Simulation summary

| Compound | Space group | Case | Theory | Remark | Result |
|---|---|---|---|---|---|
| gas-phase dissociative ionization e⁻ + CoCp(CO)(thf) → Co(CO)(thf) + Cp⁺ + 2 e⁻ | - | thf: tetrahydrofuran | r²SCAN-D4//ωB97X-D3(BJ) | not checked against measurements; a ground state's spin is unsure | thermochemical threshold energy at 0 K 11.08 eV |
| MoTe2 | P6_3/mmc | mode I cleavage on (0001), 2H phase, cleaved between atomic planes 3.52 Å apart, both surfaces Te-terminated | rev-vdW-DF2 on rescaled r²SCAN+rVV10 geometries | not checked against measurements | relaxed work of separation (both faces together, in the 1×1 cell) 0.336 J/m²; rigid work of separation (both faces together, unrelaxed) 0.336 J/m²; peak traction (in rigid separation, estimated at r2SCAN+rVV10's peak opening) 1.42 GPa |
| parallel bilayer of H-WTe2 on SnS2 in AbC AbA stacking | - | bottom-up stacking notation, uppercase anions, strained into a commensurate 1×1 cell | DFT (LDA) | not checked against measurements; rough, as the gap is nearly or fully closed | interlayer spacing between the facing atomic planes 3.025 Å; electrostatic potential step (vacuum above minus below) 252.9 mV; interlayer shear mode of rigid layers 19.2 cm-1; interlayer breathing mode of rigid layers 28.3 cm-1 |
| missing Si atom near the SiO2/4H-SiC(11-20) interface | - | 4H-SiC region, 6.8 Å from interface no. 1, 4 C in the site's first coordination shell | DFT-HSE06 | one site in one model; the defect moves or rebonds away from this site; this method missed its lab check; includes rebonding | vertical level above valence band of 4H-SiC (charge +1 to 0) 2.71 eV; relaxation energy after the vertical transition (charge +1 to 0) 0.59 eV; vertical level above valence band of 4H-SiC (charge 0 to +1) 1.48 eV; relaxation energy after the vertical transition (charge 0 to +1) 0.65 eV; mass-weighted displacement ΔQ between the charge states (+1/0) 10.5 amu^½ Å |